{"formula": "trigonal NbTi₄Mo", "sg": "P3m1, #156", "xc": "GGA-PBEsol", "lowest zone-center optical phonon frequency (negative if imaginary) [cm^-1]": 73.93}